## monoclinic hafnia, tungsten–strontium defect pair (W_{Hf}–Sr_{Hf}), charge +1, spin 1/2, about C1 symmetry, nucleus: Hf with 7 O at 2.04 to 2.27 Å, 3.89 Å from the atom with the most spin
HSE06 results
remark: this charge is never the stable one; the isotropic part lacks core polarization
¹⁷⁷Hf principal hyperfine coupling constant (smallest in magnitude): 2.49 MHz
¹⁷⁷Hf principal hyperfine coupling constant (middle by magnitude): 2.56 MHz
principal component of A(¹⁷⁷Hf) with the largest absolute value: 11.0 MHz

## HfZrO₄ (HZO) (space group No. 7), tantalum–aluminum defect pair (Ta_{Hf}–Al_{Zr}), polar orthorhombic phase, Hf and Zr in alternate (001) planes, charge -1, spin 1/2, about C1 symmetry, nucleus: Hf with 7 O at 2.09 to 2.32 Å, 3.42 Å from the atom with the most spin
HSE06 results
remark: hardly checked against measurements for such a metal; the isotropic part lacks core polarization
¹⁷⁷Hf principal hyperfine coupling constant (smallest in magnitude): 9.68 MHz
¹⁷⁷Hf principal hyperfine coupling constant (middle by magnitude): 11.0 MHz
principal component of A(¹⁷⁷Hf) with the largest absolute value: 11.4 MHz

## HfSiO4 (space group I41/amd), La on Hf's site next to La on Hf's site, charge 0, spin 1, about C1 symmetry, nucleus: Hf with 8 O at 2.03 to 2.30 Å, 2.09 Å from the atom with the most spin
HSE06 results
remark: the defect's images may have set the spin's place; the isotropic part lacks core polarization
¹⁷⁷Hf principal hyperfine coupling constant (smallest in magnitude): -8.39 MHz
¹⁷⁷Hf principal hyperfine coupling constant (middle by magnitude): -8.84 MHz
principal component of A(¹⁷⁷Hf) with the largest absolute value: -9.50 MHz